Calculated properties

DFT-r2SCAN predicts that alpha-ThSiO4 has an electrons per atom (filled shells, O 2p) of 4.9 and a band centre from the valence band top (filled shells, O 2p) of -2.12 eV. DFT-r2SCAN gives Au2 Ir1 La4 (#12) an electrons per atom (filled shells, La 5d) of 2.1, a band centre from the Fermi level (filled shells, La 5d) of -2.05 eV, an electrons per atom (filled shells, La 4f) of 0.2, a band centre from the Fermi level (filled shells, La 4f) of -2.20 eV, an electrons per atom (filled shells, Ir 5d) of 8.0 and a band centre from the Fermi level (filled shells, Ir 5d) of -2.87 eV. DFT-r2SCAN predicts that Y2Ir2ZnAl (Ibam) has an electrons per atom (filled shells, Al 3p) of 2.2 and a band centre from the Fermi level (filled shells, Al 3p) of -4.11 eV. DFT-r2SCAN gives Cu1 Nb1 Zn1 (#107) an electrons per atom (filled shells, Nb 4d) of 4.6, a band centre from the Fermi level (filled shells, Nb 4d) of -1.95 eV, an electrons per atom (filled shells, Cu 3d) of 9.7, a band centre from the Fermi level (filled shells, Cu 3d) of -3.24 eV, an electrons per atom (filled shells, Zn 3d) of 9.9 and a band centre from the Fermi level (filled shells, Zn 3d) of -7.34 eV.